Hf₂ZrN₄ (Fd-3m) by HSE06@PBE -> computed band gap 1.90 eV
RuSeTe(100) slab (Pmn2₁), film 7.9 angstroms in thickness by HSE06 (remark: doubtful: the step to a band edge, which was taken from another method's bands, may not hold here) -> computed band gap 0.67 eV